Simulation summary

| crystal | system | theory | remark | result |
|---|---|---|---|---|
| a-In–Ga–Zn–O with cation ratio In:Ga:Zn = 1:1:4 | O atom (bonded to 1 In and 2 Zn at 1.92 to 2.06 Å), sample 5, generated by quenching, no defect introduced | r2SCAN with semicore states | such values missed their lab check; a learned potential made the glass | quadrupole coupling C_Q of ¹⁷O 3.81 MHz |
| a-GaZnO (Ga:Zn = 1:1) | O atom (bonded to 1 Ga and 3 Zn; 3.43 Å from the defect) at an O vacancy (charge 0; the missing O was bonded to 1 Ga and 2 Zn; nearest metals Ga at 1.5 Å, Zn at 1.6 Å, Zn at 1.7 Å, Zn at 3.5 Å and Zn at 3.6 Å) | HSE06 on r2SCAN geometries | such values missed their lab check; a learned potential made the glass | quadrupole coupling C_Q of ¹⁷O -4.88 MHz |
| a-InZnO (In:Zn = 1:2) | O atom (bonded to 1 In and 3 Zn; 3.86 Å from the defect) at interstitial H (charge -1; as H on metal; nearest metals Zn at 1.7 Å, In at 2.0 Å, Zn at 2.7 Å, In at 2.8 Å and Zn at 2.9 Å) | LAK on r2SCAN geometries | such values missed their lab check; a learned potential made the glass; usually not the lowest form at this charge; includes a lasting rearrangement of the glass | quadrupole coupling C_Q of ¹⁷O 1.31 MHz |
| a-In–Ga–Zn–O with cation ratio In:Ga:Zn = 2:3:1 | O atom (bonded to 3 Ga; 3.13 Å from the defect) at an O vacancy (charge 0; the missing O was bonded to 1 In, 2 Ga and 1 Zn; nearest metals In at 1.6 Å, Ga at 1.7 Å, Ga at 2.3 Å, Zn at 2.8 Å and Ga at 3.4 Å) | LAK on r2SCAN geometries | such values missed their lab check; a learned potential made the glass | quadrupole coupling C_Q of ¹⁷O 5.85 MHz |
| a-In–Ga–Zn–O with cation ratio In:Ga:Zn = 2:1:1 | O atom (bonded to 1 In, 1 Ga and 2 Zn; to 1 In, 1 Ga and 1 Zn without the defect; 3.56 Å from the defect) at interstitial H (charge -1; as H on metal; nearest metals Ga at 1.6 Å, In at 2.6 Å, Ga at 2.7 Å, Zn at 2.7 Å and Ga at 2.8 Å) | HSE06 on r2SCAN geometries | such values missed their lab check; a learned potential made the glass; usually not the lowest form at this charge | quadrupole coupling C_Q of ¹⁷O -2.27 MHz |
| a-InZnO (In:Zn = 5:1) | O atom (bonded to 3 In and 1 Zn; 3.83 Å from the defect) at interstitial H (charge +1; as a hydroxyl; nearest metals In at 2.6 Å, In at 2.8 Å, In at 2.9 Å, In at 2.9 Å and In at 3.1 Å) | LAK on r2SCAN geometries | such values missed their lab check; a learned potential made the glass | quadrupole coupling C_Q of ¹⁷O -1.80 MHz |
| a-In–Ga–Zn–O with cation ratio In:Ga:Zn = 2:1:2 | O atom (bonded to 3 In and 1 Zn at 1.99 to 2.26 Å), sample 6, generated by quenching, no defect introduced | r2SCAN with semicore states | such values missed their lab check; a learned potential made the glass | quadrupole coupling C_Q of ¹⁷O -2.42 MHz |
| amorphous In-Zn oxide (In:Zn = 1:3) | O atom (bonded to 2 In and 2 Zn; 4.00 Å from the defect) at interstitial H (charge -1; as H on metal; nearest metals Zn at 1.6 Å, In at 1.9 Å, Zn at 2.7 Å, Zn at 3.0 Å and Zn at 3.1 Å) | HSE06 on r2SCAN geometries | such values missed their lab check; a learned potential made the glass; usually not the lowest form at this charge | quadrupole coupling C_Q of ¹⁷O 3.78 MHz |
| a-GaZnO (Ga:Zn = 2:1) | O atom (bonded to 2 Ga and 2 Zn at 1.88 to 2.37 Å), sample 5, generated by quenching, no defect introduced | r2SCAN with semicore states | such values missed their lab check; a learned potential made the glass | quadrupole coupling C_Q of ¹⁷O 5.92 MHz |
| a-InGaO (In:Ga = 1:2) | O atom (bonded to 3 Ga; 2.99 Å from the defect) at an O vacancy (charge 0; the missing O was bonded to 1 In and 2 Ga; nearest metals Ga at 1.7 Å, In at 1.8 Å, Ga at 2.4 Å, Ga at 3.4 Å and Ga at 3.4 Å) | LAK on r2SCAN geometries | such values missed their lab check; a learned potential made the glass; it may ionize in a larger cell | quadrupole coupling C_Q of ¹⁷O 5.73 MHz |
| a-In–Ga–Zn–O with cation ratio In:Ga:Zn = 3:2:1 | O atom (bonded to 1 In and 2 Ga; to 1 In and 3 Ga without the defect; 3.15 Å from the defect) at interstitial H (charge +1; as a hydroxyl; nearest metals Zn at 2.4 Å, In at 2.6 Å, Zn at 2.8 Å, Ga at 3.2 Å and Ga at 3.4 Å) | r²SCAN | such values missed their lab check; a learned potential made the glass | quadrupole coupling C_Q of ¹⁷O 4.02 MHz; field-gradient asymmetry η 0.45 |
| amorphous Ga-Zn oxide (Ga:Zn = 5:1) | O atom (bonded to 3 Ga; 2.69 Å from the defect) at an O vacancy (charge +2; the missing O was bonded to 3 Ga; nearest metals Ga at 2.0 Å, Ga at 2.1 Å, Ga at 2.7 Å, Ga at 2.9 Å and Ga at 3.3 Å) | r²SCAN | such values missed their lab check; a learned potential made the glass; includes a lasting rearrangement of the glass | quadrupole coupling C_Q of ¹⁷O 5.91 MHz; field-gradient asymmetry η 0.07 |
| low-density amorphous InGaZnO4 (5.24 g/cm³) | O atom (bonded to 2 In, 1 Ga and 1 Zn; to 1 In, 1 Ga and 1 Zn without the defect; 3.53 Å from the defect) at an O vacancy with one H 2.5 Å away (charge -1; as H on metal; the missing O was bonded to 1 In and 2 Zn; the metals nearest to the vacant site are Zn at 1.2 Å, In at 1.9 Å, Zn at 2.8 Å, Ga at 3.1 Å and Ga at 3.4 Å) | LAK on r2SCAN geometries | such values missed their lab check; a learned potential made the glass; metals trap two of the electrons, and in HSE06 such forms are almost never as stable as charge +1; the sign means little, as η is near 1 | quadrupole coupling C_Q of ¹⁷O 2.14 MHz |
| a-In–Ga–Zn–O with cation ratio In:Ga:Zn = 2:1:3 | O atom (bonded to 1 In and 2 Zn; to 1 In and 3 Zn without the defect; 3.48 Å from the defect) at an O vacancy (charge +2; the missing O was bonded to 1 In, 1 Ga and 2 Zn; nearest metals Zn at 2.1 Å, Zn at 2.3 Å, In at 2.4 Å, Ga at 2.4 Å and Zn at 3.3 Å) | HSE06 on r2SCAN geometries | such values missed their lab check; a learned potential made the glass | quadrupole coupling C_Q of ¹⁷O 2.86 MHz |
| a-In–Ga–Zn–O with cation ratio In:Ga:Zn = 4:1:1 | O atom (bonded to 3 In at 2.11 to 2.16 Å), sample 5, generated by quenching, no defect introduced | r2SCAN with semicore states | such values missed their lab check; a learned potential made the glass | quadrupole coupling C_Q of ¹⁷O 3.07 MHz |
| a-InGaO (In:Ga = 1:5) | O atom (bonded to 1 In and 2 Ga; 2.51 Å from the defect) at an O vacancy (charge +2; the missing O was bonded to 1 In and 2 Ga; nearest metals Ga at 2.4 Å, Ga at 2.6 Å, In at 2.6 Å, In at 3.0 Å and Ga at 3.1 Å) | r²SCAN | such values missed their lab check; a learned potential made the glass; includes a lasting rearrangement of the glass | quadrupole coupling C_Q of ¹⁷O 5.46 MHz; field-gradient asymmetry η 0.45 |